Computed values

* a regular Si-Si bond with added O near the interface of SiO2 on Si0.5Ge0.5(001) strained to Si, 1.6 Å into the Si0.5Ge0.5 from interface 1: HISS (remark: one site in one model; not checked against measurements) passivation reaction energy relative to O2 molecules, with the Fermi level at Si0.5Ge0.5 midgap (negative if exothermic) -4.69 eV, passivation reaction energy (negative if exothermic) from H2O, releasing H2 (Fermi level at mid-gap of Si0.5Ge0.5) -1.93 eV
* Si dangling bond (backed by three O) with added O near the interface of nitrided SiO2 on Si(001), in the amorphous SiO2, 5.9 Å away from interface 1: DFT (r2SCAN) (remark: one site in one model; the site was built around H, so may be tight; a lower structure may be missing; the passivant also bonds to other atoms; not checked against measurements) energy change on passivation, with atoms exchanged with O2 molecules and the Fermi level at the centre of the silicon band gap (negative if energy is released) -3.88 eV, passivation reaction energy (negative if exothermic) from H2O, releasing H2, Fermi level at mid-gap of Si -1.40 eV
* an N vacancy with added O near the interface of Si3N4 on Si(001), 0.3 Å into the amorphous Si3N4 from interface 1: HISS (remark: one site in one model; the carrier is trapped on other atoms nearby; the defect moves or rebonds away from this site; includes a wider rearrangement of the stack; its depth differs with its charge; not checked against measurements) energy change on passivation, with atoms exchanged with O2 molecules and the Fermi level at the centre of the silicon band gap (negative if energy is released) -7.90 eV, passivation reaction energy (negative if exothermic) from H2O, releasing H2, Fermi level at mid-gap of Si -5.14 eV
* nitrogen-vacancy–oxygen complex near the interface of Si3N4-capped polar GaN, GaN(0001)/a-Si3N4, Ga face, interface 1, distance 1.2 Å into a-Si3N4: hybrid DFT (HSE06) (remark: one site in one model; not checked against measurements) passivation reaction energy relative to O2 molecules, with the Fermi level at GaN midgap (negative if exothermic) -5.99 eV, passivation reaction energy (negative if exothermic) from H2O, releasing H2 (Fermi level at mid-gap of GaN) -3.37 eV
* silicon dangling bond with three silicon neighbors after oxygen addition, close to the interface of Al2O3 with Si(001), 0.9 Å deep in Si, interface 1, top Al2O3/Si(001) interface: hybrid DFT (HSE06) (remark: one site in one model; the site was built around H, so may be tight; a lower structure may be missing; the passivant also bonds to other atoms; not checked against measurements) energy change on passivation, with atoms exchanged with O2 molecules and the Fermi level at the centre of the silicon band gap (negative if energy is released) -3.65 eV, passivation reaction energy (negative if exothermic) from H2O, releasing H2, Fermi level at mid-gap of Si -1.03 eV